Calculated properties

* Y2Co3Ge (yttrium cobalt germanide) (space group P6_3/mmc), (10-10) surface, d_slab = 13.4 Å: r2SCAN average nearest-neighbor distance 2.530 angstrom, geometric slab thickness excluding atomic radii 12.55 angstrom, shortest interatomic distance 2.285 angstrom
* Sc2CF2 (space group R-3m), sheet, 1 layer: vdW-DF3-opt1 calculated band gap E_g 1.0 eV
* Ti2Se3 (titanium selenide) (space group R-3c), (10-11) surface, d_slab = 5.2 Å: optPBE-vdW (remark: doubtful: it includes the strain energy of another functional's geometry) surface energy σ 0.5 J m⁻²
* Y6RuSb2 (yttrium ruthenium antimonide) (space group P-62m), neutral interstitial Ru, 27-atom simulation cell: PBEsol density of states N(E) averaged over approximately E_F ± 0.4 eV 0.872 states/eV per atom
* ordered Cd0.75Zn0.25S0.75Te0.25 (space group P3m1), Mn at the Zn position, substituted fraction x = 1/4: r2SCAN calculated maximum gap around the Fermi energy 0.278 eV, calculated occupied-unoccupied gap 0.278 eV
* Ti2TeSe6 (space group C2/m), nanosheet, 2-layer: MS-B86bl calculated band gap E_g 0.2 eV
* SrPd2Ge2 (strontium palladium germanide) (space group I4/mmm): r2SCAN density of states N(E) averaged over approximately E_F ± 0.4 eV 0.517 states/eV per atom
* Nb-Co-Ni compound NbCo2Ni (space group R-3m), (0001) surface, d_slab = 6.2 Å: PBEsol+SOC electron work function 4.9 eV
* stannite-type Cu2ZnGeSe4, In at the Cu position, substituted fraction x = 1/10: r2SCAN a-axis lattice constant 5.656 angstrom, unit-cell parameter c 11.28 angstrom, ⟨d⟩ from the doped site to its 4 NNs 2.602 angstrom, relative variation of the volume per atom 3.605 %
* Nb2CoSi2 (niobium cobalt silicide) (space group Immm): r2SCAN density of states N(E) averaged over approximately E_F ± 0.4 eV 0.589 states/eV per atom, G_VRH 139.2 GPa, E_Hill 345.3 GPa, polycrystalline Poisson's ratio ν (Hill average) 0.240, longitudinal wave velocity of the polycrystalline aggregate 7.561 km s⁻¹, aggregate shear-wave velocity V_S 4.420 km s⁻¹
* AgCuAl (space group P21/m), (010) surface, 4.4 Å film: vdW-DF-C09 (remark: doubtful) density of states N(E) averaged over approximately E_F ± 0.2 eV 0.564 states/eV per atom
* Ga5Al2As5Sb2 (space group Cm), neutral As vacancy (site 4 of 5), 42-atom simulation cell: r2SCAN calculated occupied-unoccupied gap 0.000 eV
* ordered Y2Se2.5Te0.5 (space group C2/m), neutral Te antisite on the Se site (site 2 of 3), 30-atom simulation cell: HSEsol calculated maximum gap around the Fermi energy 0.739 eV, calculated occupied-unoccupied gap 0.739 eV
* CdHg5Te6 (cadmium mercury telluride) (space group P1), neutral Te vacancy (site 1 of 6), 24-atom simulation cell: PBEsol calculated occupied-unoccupied gap 0.054 eV
* Sc-Zr-Zn compound ScZrZn2 (space group Fm-3m), (110) surface, d_slab = 11.6 Å: r2SCAN electron work function 4.0 eV
* Ni-Cu compound Ni3Cu4 (space group C2/m), (001) surface, d_slab = 10.4 Å: r²SCAN+rVV10 density of states N(E) averaged over approximately E_F ± 0.2 eV 0.750 states/eV per atom, degree of spin polarisation around E_F -52.72 %, largest atomic spin magnetic moment 0.686 μ_B